First-principles data

## K14Mg13ZnH16F26 (P-42m), carriers: holes
HSE06 results
remark: or more
maximum effective mass of holes over all directions with the HSE06 hybrid functional: 50 m_0

## Ag3Cr7O12 (P63/mcm), carriers: holes
HSE06 results
remark: or more, without spin-orbit coupling
maximum effective mass of holes over all directions with the HSE06 hybrid functional: 50 m_0

## Be2(NH3)B2N2F4 (P3), carriers: holes
HSE06 results
remark: or more
maximum effective mass of holes over all directions with the HSE06 hybrid functional: 50 m_0

## Cd7Ga3Sb3S7 (Pmm2), carriers: holes
HSE06 results
remark: or more
maximum effective mass of holes over all directions with the HSE06 hybrid functional: 50 m_0

## Cd2Zn3InGa4As5S5 (Pm)
HSE06 results
remark: or more
maximum effective mass of holes over all directions with the HSE06 hybrid functional: 50 m_0

## SiC (silicon carbide) (R-3m)
HSE06 results
remark: or more
maximum effective mass of holes over all directions with the HSE06 hybrid functional: 50 m_0

## HgZn2SbI3 (Pmm2), carriers: both
HSE06 results
remark: or more
maximum effective mass of holes over all directions with the HSE06 hybrid functional: 50 m_0

## ordered W0.5Mo0.5S4 (P1), carriers: holes
HSE06 results
remark: or more
maximum effective mass of holes over all directions with the HSE06 hybrid functional: 50 m_0

## Ge3SiS8 (C2), carriers: holes
HSE06 results
remark: or more
maximum effective mass of holes over all directions with the HSE06 hybrid functional: 50 m_0

## ZrNbVWO10 (P2), carriers: holes
HSE06 results
remark: or more
maximum effective mass of holes over all directions with the HSE06 hybrid functional: 50 m_0

## MgAl2GeSe2 (I-4m2)
HSE06 results
remark: or more
maximum effective mass of holes over all directions with the HSE06 hybrid functional: 50 m_0